Calculations on Lu2PdZnO6 (space group #148) with PBEsol yield a bulk modulus K of 125 GPa.

Calculations on RhPdCuAl (space group #216) with HSE06 yield a bulk modulus K of 188 GPa.